Simulation summary

LaPdIn (P-62m, #189) by DFT (r2SCAN) => E<sub>f</sub> -0.89 eV atom⁻¹